We ran DFT (PBEsol) on P transport along the Σ7 symmetric tilt grain boundary of fcc Ir (boundary plane (321), tilt axis [-111]) (remark: the same calculation in r2SCAN missed its lab check) and found that its migration barrier of the P_Ir–V_Ir complex in the [-111] direction is 1.47 eV, its migration barrier of the P_Ir–V_Ir complex in the [1-45] direction is 1.56 eV, its diffusion barrier of the P interstitial or interstitialcy along [-111] is 1.89 eV and its diffusion barrier of the P interstitial or interstitialcy along [1-45] is 2.63 eV.